Simulation summary

* Ta2NbWO8 (P-1): DFT (r2SCAN) (remark: doubtful: the cell and its end members may not have kept one structure) ΔE_mix vs. C2/m Nb3WO8 and C2/m Ta3WO8 -7.676 meV per atom